Calculated properties

With rev-vdW-DF2, we obtain for ordered SnS1.5Se0.5 (space group P-1, triclinic) (remark: doubtful: it relaxed to a cell whose proportions differ from the given one's by over 8%) a cell volume per atom of 23.9 Å^3/atom.

Calculations on Au4Pd4Ge (space group I4/mmm, tetragonal) with OFR2 yield a cell volume per atom of 15.9 Å^3/atom.

With rVV10, we obtain for C5H4N2Se2 (space group P21/m) (+2% biaxial strain in the (010) plane) (remark: doubtful: the cells may be in different spin or electronic states, so their differences needn't come from the stated change) a cell volume per atom of 12.3 Å^3/atom.

Calculations on CdI3 (space group C2, monoclinic) (+1.6% biaxial strain in the (100) plane) with PET-MAD-S 1.6 (machine-learned potential) yield a cell volume per atom of 46.1 Å^3/atom.

Calculations on Ag3VTe4 (space group P-43m, cubic) with HSE06 yield a cell volume per atom of 34.3 Å^3/atom.

With PBEsol, we obtain for Ni3Pt5Si4 (space group I-42m, tetragonal) (I-42m order with 42% unlike pairs) a cell volume per atom of 14.1 Å^3/atom.

With r2SCAN, we obtain for Ba2Pd4AuP3 (space group P-4m2, tetragonal) a cell volume per atom of 20.0 Å^3/atom.

Calculations on Sr2NiO3I (space group P4/nmm, tetragonal) with r2SCAN+rVV10 yield a cell volume per atom of 17.7 Å^3/atom.